DFT results

hybrid DFT (HSE06) run on C14H20CoN10O8 in P-1 finished: computed bandgap energy = 4.49 eV